Calculated properties

When C$_{14}$H$_{12}$CuN$_{8}$S$_{2}$ (C2/c) is calculated with r2SCAN+rVV10, the calculated least direct gap is 1.34 eV.